Bi₂Ca₃Ba₃SbH₃ [#155], at a pressure of 2 GPa
functional: DFT-HSE06
remark: without LO-TO splitting
highest phonon wavenumber at q = 0 (without LO–TO splitting): 898 1/cm

AuAlS₂ (gold aluminum sulfide) [#166]
functional: rev-vdW-DF2
remark: without LO-TO splitting
highest phonon wavenumber at q = 0 (without LO–TO splitting): 462 1/cm

tellurium disulfide [#166], (0001) biaxial strain, ε = -2%
functional: rVV10
remark: without LO-TO splitting
highest phonon wavenumber at q = 0 (without LO–TO splitting): 289 1/cm

SrPb2Bi [P4/mmm], -1.6% biaxial strain in the (110) plane
functional: PET-OMat-S (machine-learned potential)
remark: without LO-TO splitting
highest phonon wavenumber at q = 0 (without LO–TO splitting): 121 1/cm